First-principles data

formula	space group	case	method	remark	result
monoclinic BO₁₂S₃Y	C2/c, No. 15	H interstitial defect	DD-RSH-CAM	-	ε(1+/1-) − Ev 6.61 eV; Ec − ε(1+/1-) 3.98 eV
orthorhombic LaO₃Sc	-	H interstitial defect, under the most favorable growth conditions for the defect	r2SCAN with HSE06 band edges	-	E_f(q = +1, EF = E_VBM) -1.57 eV; E_f(q = -1, EF = E_VBM) 6.31 eV
orthorhombic ordered InAs₀.₇₅P₀.₂₅	Pmm2, No. 25	(010) slab, InAs termination above InAs and InP, from the bulk band edges	r2SCAN+rVV10	-	VBM depth below vacuum 5.09 eV
3C-CSi	-	substitutional Rh on the Si site	HSE06	further charges may be stable	luminescence band width at room temperature for capture of a hole by the defect with charge 0 0.38 eV
Cu2Zn0.5Fe0.5SiS4	Pmn21	random alloy	r²SCAN	-	formation energy from the elements -0.62 eV per atom
triclinic AuBr₆Tl	P-1, No. 2	-	r2SCAN+rVV10	-	monolayer electron affinity 5.67 eV; monolayer thickness between outermost atomic centers 4.48 Å; basal spacing of the crystal 5.93 Å; shortest interlayer contact distance d_min 3.25 Å
double perovskite Ca₂O₆SbSc	-	Sc antisite on the Sb site	HSE06	-	ε(0/2-) − Ev 1.32 eV; Ec − ε(0/2-) 4.46 eV
monoclinic Ag₂HgSe₂SiTe₂	C2, No. 5	(100) slab, Ag termination above Te, from the bulk band edges	HSE06	-	CBM depth below vacuum 4.19 eV
1T-Se₂V	-	-	r2SCAN+rVV10	-	shortest V–Se distance 2.49 Å
tetragonal In₅PrRh	P4/mmm, No. 123	dilute Cu impurity	r²SCAN	it replaces Rh	enthalpy of solution at saturation 0.22 eV; solute misfit volume 1.2 Å³ per solute atom
Ba3Ge2B6O16	P-1	(011) surface, ending in O over O and B	r²SCAN	-	surface energy γ 0.62 J m⁻²
rhombohedral BiCuF₆	R-3, No. 148	Bi/Cu site exchange, charge: 0	r²SCAN	-	formation energy of a close antisite pair 0.40 eV
Ta₂.₅V₂.₅Ge₃	I4/mcm, No. 140	disordered solid solution	r²SCAN	-	mixing energy 28.2 meV atom⁻¹; mixing enthalpy interaction parameter 0.180 eV per shared site; net spin magnetization 0.00 μB/atom; ρ_calc 10.87 g cm⁻³; V/V_Vegard − 1 0.8 %
tetragonal N₂ScTi	P4/mmm, No. 123	(100) slab, a half-occupied layer of ScN termination above TiN	r²SCAN	-	WF 1.77 eV
tetragonal As₂CuGa₃Se₂	P-4m2, No. 115	substitutional O on the As site, under the most favorable growth conditions for the defect	r2SCAN with HSE06 band edges	further charges may be stable	formation energy with the Fermi level at midgap 2.50 eV
V3SiC	Cmcm	neutral Si vacancy, Si-rich	r²SCAN	-	formation energy 3.00 eV
tetragonal AgSr₂Zn₇	P-4m2, No. 115	(112) slab, 2 Zn termination above Sr₂AgZn₃	r²SCAN	-	directionally averaged tensile surface stress 0.4 N/m
Tm6CoBi2	P-62m	(0001) surface, ending in Tm3Bi2 over Tm3Co	r2SCAN+rVV10	-	WF 3.58 eV
kesterite Cu₂S₄SnZn	-	neutral Zn monovacancy, in the zinc-rich limit	r²SCAN	-	formation energy 2.27 eV
rhombohedral Fe₃Rh₄Zn	R-3m, No. 166	(0001) slab, a half-occupied layer of Zn termination above Rh	r²SCAN	-	local magnetic moment of the topmost Rh atoms 0.92 Bohr magnetons; local magnetic moment of the topmost Fe atoms 3.39 Bohr magnetons
NaCuTe	P4/nmm	neutral Cu vacancy, Cu-rich	r²SCAN	-	formation energy -0.45 eV
cristobalite-like BO₄P	-	B interstitial	r2SCAN with HSE06 band edges	-	Ec − ε(0/1-) 2.78 eV; Ec − ε(1-/2-) 2.47 eV; Ec − ε(2-/3-) 1.65 eV
monoclinic Cu₈O₇	Cm, No. 8	(001) slab, O termination above 4 Cu	r²SCAN	-	WF 4.90 eV
Hg	P6/mmm	(0001) surface, ending in half a plane of Hg over 2 Hg	r²SCAN	-	directionally averaged tensile surface stress 0.2 N/m